First-principles data

WC predicts that the (10-10) surface of RbNiBr3 in P63/mmc (6.3 Å film) (remark: not the ground state) has an electron affinity of 3.9 eV. r²SCAN predicts that the Ni6SbTe2(100) surface in I4mm, tetragonal (7.5 Å thick film) has a work function φ of 4.6 eV. TM gives W replacing Ta in Cu3Au-type Ir3Ta (on 1 of 8 sublattice sites) an average DOS within approximately ±0.4 eV of the Fermi level of 0.367 states/eV per atom. GGA-PBEsol predicts that neutral Zr on the Zn site (8-fold site) in Zn3ZrY2 in P-3m1, trigonal (supercell size: 36 atoms) has an average DOS within approximately ±0.4 eV of the Fermi level of 0.905 states/eV per atom.